DFT results

When a surface Ru atom (bonded to 6 Al and 4 Ru, and to 2 C of the adsorbate; 0.1 Å above the adsorbate-free surface's top heavy atom; one of 2 alike) beside intact adsorbed benzotriazole on bare RuAl (110) substrate (adsorbed at an areal density of 1.00/nm²) is calculated with RPBE ΔSCF on r2SCAN+rVV10 geometries (remark: its lab check passed, but had no case like this), the Ru 3d5/2 chemical shift referenced to the substrate's own Ru 3d5/2 line is 0.26 eV.